{"compound": "Ru₃Ir₂", "space_group": "No. 187", "system": "manganese dopant on an iridium site (site 2 of 2), 8.33% Mn doping", "method": "r2SCAN+SOC", "DOS near EF (about ±0.4 eV) [states/eV per atom]": 0.868}
{"compound": "Sc5As2Se2", "space_group": "Cmce", "system": "V substituting for Sc (next to 4 As and 2 Se), 1 in 20", "method": "HISS", "DOS near EF (about ±0.4 eV) [states/eV per atom]": 0.512}
{"compound": "Sr₂Pd₄AuGa₃", "space_group": "No. 115", "system": "zinc dopant on a gallium site (5-fold site), 16.7% Zn doping", "method": "optB88-vdW", "DOS near EF (about ±0.4 eV) [states/eV per atom]": 0.449}
{"compound": "CuPAsN", "space_group": "C2", "method": "HSE06", "DOS near EF (about ±0.4 eV) [states/eV per atom]": 0.022}
{"compound": "ZrGa₂Al₃", "space_group": "No. 15", "method": "TM", "DOS near EF (about ±0.4 eV) [states/eV per atom]": 0.350}
{"compound": "Y₈ZnP₃Te₄", "space_group": "No. 166", "system": "neutral yttrium vacancy (next to 3 P and 3 Te), periodic cell with 32 atoms", "method": "PBEsol", "DOS near EF (about ±0.4 eV) [states/eV per atom]": 0.422}
{"compound": "Y2Pd4GaSn3", "space_group": "C222", "method": "HSEsol", "DOS near EF (about ±0.4 eV) [states/eV per atom]": 0.399}
{"compound": "Ru2Ni3Cu2", "space_group": "R-3m", "method": "optB88-vdW", "DOS near EF (about ±0.4 eV) [states/eV per atom]": 1.192, "DOS spin polarization near EF [%]": -35.56, "highest spin moment of any atom [μB]": 0.633}
{"compound": "Zr3PdNiCuAl3", "space_group": "P-6", "system": "neutral Al vacancy, 27-atom cell", "method": "r2SCAN", "DOS near EF (about ±0.4 eV) [states/eV per atom]": 0.642}
{"compound": "HfTa₃Si₂", "space_group": "No. 42", "system": "neutral carbon interstitial, periodic cell with 36 atoms", "method": "OFR2", "DOS near EF (about ±0.4 eV) [states/eV per atom]": 0.516}
{"compound": "ZrNbGa", "space_group": "No. 129", "system": "neutral gallium antisite on the zirconium site, periodic cell with 24 atoms", "method": "vdW-DF3-opt2", "DOS near EF (about ±0.4 eV) [states/eV per atom]": 0.758}
{"compound": "CaCo₂SiP", "space_group": "No. 107", "method": "r2SCAN", "DOS near EF (about ±0.4 eV) [states/eV per atom]": 0.559}